Computed values

| formula | theory | energy from the start [eV] |
|---|---|---|
| Si: the Si(001) surface with 1 As, 1 P and 4 H added, structure 1ea329 | PBEsol | 0.06 |